Simulation summary

compound & symmetry & system & functional & remark & result \\
\hline
H at an interstitial site in amorphous In-Zn oxide (In:Zn = 1:3 at. ratio) & - & 153-atom sample no. 1, Fermi level at the conduction band minimum, against ½H2 & r2SCAN & a learned potential made the glass; not checked against measurements & E$_{form}$ (q = +1, most stable site) -1.33 eV; minimum E$_{form}$ over sites (q = -1, non-hydride structures omitted at q = -1) 1.22 eV \\
lutetium gold telluride (Lu$_{5}$Au$_{2}$Te$_{2}$) & #64 & r2SCAN structure, axes b < c < a & r2SCAN & without dispersion, so weakly bound layers or chains may lie too far apart & areal ballistic conductance for transport normal to the (111) plane 0.229 ×10¹⁵ S/m² \\
COS adsorbed on a bare NiAl(110) slab & - & coverage 1.08 per nm², intact & vdW-DF2 & the same calculation in r2SCAN+rVV10 missed its lab check; at best metastable, as a reacted form is lower in r2SCAN+rVV10 & adsorption energy, negative when adsorption is favourable -0.26 eV \\
a-InGaZnO (In:Ga:Zn = 1:3:2) with one O atom replaced by N & - & at an O site originally bonded to Ga at 1.82 Å, Ga at 1.88 Å, Zn at 1.94 Å, Fermi level at the conduction band minimum, against ½N2 and ½O2 & HISS & a learned potential made the glass; not checked against measurements, and a related check on crystals missed; one site in one model & E^f (q = +1) 6.72 eV; E^f (q = -1) 3.50 eV \\
monoclinic (P21/c) ZrO2 with Al on 12.5% of the cation sites and compensating vacancies on 3.12% of the O sites, with the dopants filling adjacent cation planes in turn, normal to the polar phase's a axis & - & stress-free, Zr28Al4O62 cell & PBEsol & not checked against measurements & average high-frequency dielectric constant ε$_{∞}$ 5.05 \\
isolated neutral Ga–Ba diatomic system & - & lowest electronic state found, spin-unrestricted & scalar-relativistic LDA & unlike r2SCAN's & number of excess majority-spin electrons at a distance of 0.8 Å 1 \\
otherwise H-saturated 4H-SiC(11-20) surface & - & band of the Si-H stretch of SiH3 bonded to C (mixed with the Si-H stretch of SiH bonded to three C; the lower in wavenumber of 2 such; 2 modes per cell) at the reacting site after the step SiH4(g) → SiH3* + H* (at two bonded surface atoms (bare Si and bare C)), 1.1 nm² cell & r2SCAN+rVV10 & not checked against measurements; the product may have lower forms & integrated IR absorption intensity per cell, polarised along the surface normal 59 km/mol \\
am-In$_{2}$O$_{3}$ & - & In atom (bonded to 5 O at 2.07 to 2.38 Å), defect-free, quenched sample 4 & LAK on r2SCAN geometries & such values missed their lab check, which had only other elements; a learned potential made the glass & indium-115 quadrupolar coupling C_Q 266 MHz \\
bare Ru(0001) surface & - & Mo atom (bonded to 5 Cl, and to 3 Ru of the surface) of intact adsorbed MoCl5, coverage 0.99 per nm² & r2SCAN on r2SCAN+rVV10 geometries & - & ground-state Bader charge of Mo 1.48 e; final-state partial charge on Mo from Bader analysis, including the charge of the core hole 1.04 e; ground-state μ$_{spin}$(Mo) 1.15 Bohr magnetons; local spin magnetic moment on Mo in the core-hole state 0.00 Bohr magnetons; adsorbate's uptake of Bader electrons in response to core ionisation (overstates the charge transfer) 1.24 \\
In-Ga-Zn oxide (amorphous, 2:1:1 metal atomic ratio) & - & O atom (bonded to 4 In at 2.10 to 2.38 Å), defect-free, quenched sample 1 & HSE06 on r2SCAN geometries & such values missed their lab check; a learned potential made the glass; the sign means little, as η is near 1 & ¹⁷O quadrupole coupling constant (C_Q) -1.64 MHz \\
AlN (wurtzite), Ga content 83.3% of cation sites & - & stress-free, one quasi-random Ga40Al8N48 cell, lowest unconstrained path found for polarization reversal in 48 formula units & HSE06 on r2SCAN+rVV10 geometries & not checked against measurements & activation barrier for ferroelectric switching 108.4 meV per formula unit \\
one absorbed water molecule (undissociated or split into a hydroxyl pair) in an amorphous oxide with cation ratio In:Ga:Zn = 5:1:3 & - & at a site beside a void where it rests at charge 0 as two hydroxyls, with O bonded to In at 2.11 Å, Zn at 2.12 Å, In at 2.28 Å, and O bonded to Zn at 2.13 Å, In at 2.28 Å, Zn at 2.37 Å, Zn at 2.50 Å & r2SCAN & a learned potential made the glass; not checked against measurements, and a related check on crystals missed; one site in one model & energy of the hydroxyl pair with respect to the undissociated molecule -0.96 eV \\
gas-phase dissociative ionization e⁻ + SnHMe2 → SnMe2 + H⁺ + 2 e⁻ & - & - & CCSD(T)//ωB97X-D3(BJ) & not checked against measurements & thermochemical threshold at 0 K 15.52 eV \\
homogeneous gas-phase protolytic reaction between TiI4 and HCOOH producing Ti(HCOO)I3 and HI & - & - & CCSD(T)//ωB97X-D3(BJ) & the same calculation in ωB97M-V missed its lab check on transition metals' reaction enthalpies & enthalpy of reaction at 298 K 17.5 kJ/mol \\
amorphous In-Ga-Zn oxide (In:Ga:Zn = 2:2:1) & - & In atom (bonded to 6 O at 2.13 to 2.35 Å), defect-free, quenched sample 3 & LAK on r2SCAN geometries & such values missed their lab check, which had only other elements; a learned potential made the glass & indium-115 quadrupolar coupling C_Q 136 MHz \\
a shorted capacitor of polar (Pca21) HfO2 (001) between N-ended ZrN(111) electrodes & - & 8 cation planes thick, rock-salt ZrN strained to fit the film, abrupt single-domain model, polarization counted from cubic fluorite & RPBE on r2SCAN+rVV10 geometries & not checked against measurements; the electrode is strained by up to 6.9%; an electrode reconstructed & out-of-plane E-field in the film (negative if depolarizing) 6.6 MV/cm \\
NH$_{2}$/NH-terminated amorphous Si$_{3}$N$_{4}$ (4.3 NH$_{2}$/nm², 4.3 NH/nm²) & - & reaction RuO4 → RuO4* (in which the surface's Si-N bond parts) at a full inhibitor layer of CF3COOH (bound by CF3COOH + NH2* → C2O2F3* + NH3; 3.4 per nm²), less one molecule per cell,, 1.16 nm² cell & optB88-vdW//r2SCAN+rVV10 & not checked against measurements; a lower path may exist; a structure isn't fully relaxed; from a constrained structure, not a true saddle; its edge-sharing tetrahedra may be unusually reactive; one patch of a glass that a learned potential made; the slab has a lower form & transition-state energy relative to the separated reactants 4.08 eV; reaction barrier from the adsorbed state 4.72 eV; ΔE$_{TS}$, inhibited minus uninhibited surface, each at its best site 3.89 eV \\
gas-phase reaction RuCp2 + Si(OH)(NH2)3 → Ru(OSi(NH2)3)Cp + CpH & - & second reactant: a molecular model of a silanol on nitride; surface modeled: silicon nitride & PW6B95-D3(BJ)//ωB97X-D3(BJ) & not checked against measurements; the new group bends back onto the metal, which a surface may not allow & enthalpy of reaction at 298 K 204.7 kJ/mol \\
ZnSe & F-43m & cleavage on the (110) plane, cut between atomic planes 2.00 Å apart, with Zn and Se outermost on both sides & r2SCAN & on a k-mesh that may miss the band edges & computed E$_{g}$ with the two halves rigidly pulled apart by 1.4 Å 1.51 eV; computed E$_{g}$ with the two halves rigidly pulled apart by 1.9 Å 1.47 eV; computed E$_{g}$ with the two halves rigidly pulled apart by 2.6 Å 1.47 eV; computed E$_{g}$ with the two halves rigidly pulled apart by 3.6 Å 1.52 eV \\
transfer of one hydrogen atom from adsorbed H$_{2}$O to the Mo/N-terminated β-Mo$_{2}$N(001) surface to leave adsorbed OH & - & - & rev-vdW-DF2 & - & O-H bond length in the transition state (breaking bond) 1.34 Å; rigid-slab imaginary frequency at the first-order saddle point, given as a positive number 1344 cm⁻¹; net QTAIM charge on the adsorbate in the transition state -0.48 e; zero-point energy correction to the forward activation energy -0.22 eV \\
isolated neutral Mn–Cu diatomic system & - & lowest electronic state found, relative to the separate atoms & scalar-relativistic r2SCAN & not checked against measurements & E$_{int}$ at R = 0.25 Å 7803.1 eV; E$_{int}$ at R = 0.3 Å 5042.0 eV; E$_{int}$ at R = 0.35 Å 3440.9 eV; E$_{int}$ at R = 0.4 Å 2431.7 eV; E$_{int}$ at R = 0.45 Å 1673.1 eV; E$_{int}$ at R = 0.5 Å 1168.7 eV \\
diamond cubic elemental silicon & - & lithium interstitial defect, charge +1, no free-carrier scattering, 1e20 defects/cm³ & PBEsol (partly with r2SCAN force constants) + T-matrix and Boltzmann transport & the same calculation in r2SCAN missed its lab check on dopants that give free carriers & lattice thermal conductivity at 300 K with defect scattering from force-constant changes only (defect mass neglected) 113 W/(m K) \\
pristine W(100) & - & one impact of a neutral 8 eV He atom, incident along the normal, on a line that passes 1.18 Å from W at the top and 1.37 Å from W 1.5 Å below the top, slab at 0 K, at the moment of the greatest force on the projectile & r2SCAN+rVV10 on r2SCAN geometries & not checked against measurements; one trajectory, not a mean & potential energy U, with U = 0 for the slab at rest and the projectile infinitely far away 6.50 eV \\
lutetium aluminum silicide (Lu$_{2}$AlSi$_{2}$) & #71 & r2SCAN structure, axes a < b < c & r2SCAN & - & areal ballistic conductance for transport normal to the (111) plane 0.524 ×10¹⁵ S/m² \\
AlMe2(OiPr) adsorbed on bare cubic TaN(100), distorted & - & coverage 0.65 per nm², intact & r2SCAN+rVV10 & the thin slab distorts; the surface is metastable, as it has a lower form & shortest C-Ta bond length between adsorbate and surface 2.59 Å; shortest H-Ta bond length between adsorbate and surface 2.31 Å; shortest O-Ta bond length between adsorbate and surface 2.14 Å; shortest Al-N bond length between adsorbate and surface 1.87 Å; largest change in Al-O bond length on adsorption 0.123 Å; largest change in Al-C bond length on adsorption 0.074 Å \\
o-hafnium dioxide & #29 & hafnium-site silicon, charge +1, spin 1/2, about C1 symmetry, nucleus: Hf with 7 O at 2.04 to 2.32 Å, 3.54 Å from the atom with the most spin & HSE06 & the electron may be partly the host's own; the isotropic part lacks core polarization & ¹⁷⁷Hf A-tensor eigenvalue of smallest magnitude -4.86 MHz; principal component of A(¹⁷⁷Hf) with the second-largest magnitude -5.21 MHz; hafnium-177 hyperfine interaction tensor eigenvalue farthest from zero -5.43 MHz \\
the gas-phase dissociation AuMe(PMe3)⁺ → Au(PMe3) + CH3⁺ & - & - & ωB97M-V//ωB97X-D3(BJ) & not checked against measurements & E$_{diss}$ at 0 K 5.30 eV \\
W_Rh at the Σ5 (310)[001] STGB of CsCl-type RhAl & - & substituting on the most compressed Rh site, one solute atom per 0.84 nm² & r2SCAN & not checked against measurements & energy change on moving the solute from a substitutional site in bulk RhAl to the segregation site 0.31 eV \\
AlN(10-10), with one F on each top Al and one H on each top N & - & - & HSE06//r2SCAN+rVV10 & a thin slab's edges, which may be those of its other face & absolute VBM position (vacuum level = 0) -9.17 eV; E$_{CBM}$ (vs. vacuum) -3.13 eV \\
vacant O site in amorphous In–Ga oxide (In:Ga = 1:1) & - & 180-atom sample no. 7, Fermi level at the conduction band minimum, against ½O2 & HSE06 (relaxed in HSE06) & a learned potential made the glass; not checked against measurements; corrected for the glass's own relaxation & formation plus migration energy for long-range diffusion, from the lowest-energy site, charge state +2 3.36 eV \\
pristine Cu$_{2}$O(111) & - & ordered monolayer of the carboxylic acid C12H24O2 (R-COOH → RCOO* + H*, R = undecyl, H* on a surface anion), 3.23 molecules per nm², 1 per cell & optB88-vdW on rev-vdW-DF2 geometries & not checked against measurements; a non-stoichiometric surface may be more stable; protons moved, so the layer isn't quite the equation's product; includes a rearrangement of the surface & ΔE$_{rxn}$ per molecule (vs uncoated surface + gas, negative if favourable) -2.75 eV \\
scandium aluminum nitride (ScAl$_{7}$N$_{8}$) & #8 & oxygen interstitial defect, an ordered alloy & r2SCAN & - & Bader charge of the O atom in charge state +2 -0.90 e; Bader charge of the O atom in charge state +1 -1.07 e; Bader charge of the O atom in charge state 0 -1.14 e; Bader charge of the O atom in charge state -2 -1.72 e \\